DFT results

Sn₂Pb₂Se₂TeS (No. 8), -1.6% uniaxial strain parallel to [010] by DFT-HSE06 (remark: doubtful: the cells may differ in a second way, such as a distortion that only some of them made, so their differences needn't come from the stated change) -> mean atomic volume 28.9 Å^3/atom
IrGe₂ (No. 140) by DFT-PBEsol -> formation energy -0.22 eV/atom
A15 AlV₃ by DFT-HSE06 -> magnetic moment 0.51 μ_B/atom
AuNCO (No. 63), with the lattice vectors of AgNCO by HSE06+D3(BJ) -> lowest zone-center optical phonon frequency (negative if imaginary) 49.39 1/cm
Zn₂Cd₂S₃Se (No. 25) by LMBJ -> hole effective mass mh* harmonically averaged over directions 0.588 m_e
CdZnMgO₃ (No. 1) by MACE-MPA-0+D3(BJ) (machine-learned potential) -> G_VRH 30.67 GPa, E_Hill 84.20 GPa, ω_max(Γ) of the simulation cell 523.7 1/cm, mixing energy relative to MgZn₂O₃ and MgCd₂O₃ in the Cc structure 6.613 meV atom⁻¹, Poisson's ratio (Voigt–Reuss–Hill average) 0.373, speed of sound (longitudinal, polycrystalline) 5.399 km/s
Pd₂CaRaO₆ (No. 156) by DFT-r2SCAN -> mean atomic volume 15.0 Å^3/atom
TiWMoSi6 (Fmm2) by DFT-PBEsol -> mean atomic volume 13.5 Å^3/atom